First-principles data

We ran LDA + Kubo-Greenwood on PBEsol geometries on F atoms dispersed at random in the lattice interstices of cubic elemental tantalum [Im-3m] (6.0 per 100 lattice sites, atoms at rest, averaged over directions) (remark: not checked against measurements) and found that its residual electrical resistivity is 34.1 uOhm cm and its concentration-normalised residual resistivity of the defects is 5.7 μΩ cm per % of sites. We ran r2SCAN + Kubo-Greenwood on PBEsol geometries on W randomly substituted for Cu in cubic copper [Fm-3m] (5.8 per 100 lattice sites, atoms at rest, averaged over directions) and found that its residual electrical resistivity is 91.9 uOhm cm and its concentration-normalised residual resistivity of the defects is 16 μΩ cm per % of sites. We ran LDA + Kubo-Greenwood on PBEsol geometries on Ru randomly substituted for Ir in cubic iridium [Fm-3m] (5.8 per 100 lattice sites, atoms at rest, averaged over directions) (remark: the extrapolation to zero broadening is over 20% unsure; spin-orbit coupling, which is left out, would probably raise it) and found that its residual electrical resistivity is 0.86 uOhm cm and its concentration-normalised residual resistivity of the defects is 0.15 μΩ cm per % of sites. When P randomly substituted for Al in cubic nickel monoaluminide [Pm-3m] (6.1 per 100 lattice sites, or 12% of the Al sites, atoms at rest, averaged over directions) is calculated with r2SCAN + Kubo-Greenwood on PBEsol geometries, the residual electrical resistivity is 22.7 uOhm cm and the concentration-normalised residual resistivity of the defects is 3.7 μΩ cm per % of sites. We ran PBEsol + Kubo-Greenwood on randomly placed Cu atoms on Rh sites in Rh [Fm-3m] (12.0 per 100 lattice sites, atoms at rest, averaged over directions) and found that its residual electrical resistivity is 27.7 uOhm cm and its concentration-normalised residual resistivity of the defects is 2.3 μΩ cm per % of sites. When randomly placed S atoms on Ru sites in Ru [P63/mmc] (3.1 per 100 lattice sites, atoms at rest, averaged over directions) is calculated with r2SCAN + Kubo-Greenwood on PBEsol geometries, the residual electrical resistivity is 27.3 uOhm cm and the concentration-normalised residual resistivity of the defects is 8.7 μΩ cm per % of sites.